Simulation summary

Compound & Space group & Theory & Formation energy [eV/atom] \\
\hline
Ca$_2$GdMg$_2$ & #139 & GGA-PBE & -0.07 \\
Rb$_2$VOF$_5$ & #44 & r2SCAN meta-GGA & -3.01 \\